## RuZrSb [F-43m], Pb on the Sb site, 25% Pb substitution
PBEsol+DMFT results
highest long-lived on-site d-electron moment in the paramagnetic (PM) phase: 0.154 Bohr magnetons
largest instantaneous d-electron local moment: 1.454 Bohr magnetons